First-principles data

According to DFT-r2SCAN, an O atom (bonded to 2 In, 1 Ga and 1 Zn; 2.85 Å from the defect) at an O vacancy holding one H (charge +1; as H on metal; the missing O was bonded to 2 Ga and 1 Zn; nearest metals Ga at 1.8 Å, Ga at 2.1 Å, Zn at 2.7 Å, In at 3.6 Å and In at 3.9 Å) in InGaZnO4 (amorphous, low density, 5.24 g/cm³) (remark: not checked against measurements; a learned potential made the glass; without the cell's charged background, about 0.2 eV higher per unit of positive charge; with the core hole its sign may differ) has an initial-state O 1s binding-energy shift (relative to its element's mean in the defect-free film) of 0.61 eV and an initial-state O 1s binding-energy shift (relative to the same atom without the defect) of 0.03 eV.